monoclinic Cu$_{4}$Ni$_{3}$Zn$_{2}$ in #12 by r2SCAN meta-GGA -> D(E$_{F}$) 0.51 per eV per atom
monoclinic Al$_{3}$AuCa$_{3}$ in #12 by r2SCAN meta-GGA -> volume-specific absorption cross-section σ$_{abs}$/V of a small sphere in H₂O (400–700 nm) 27 μm²/μm³, volume-specific absorption cross-section σ$_{abs}$/V of a small sphere in H₂O (700–1350 nm) 5.9 μm²/μm³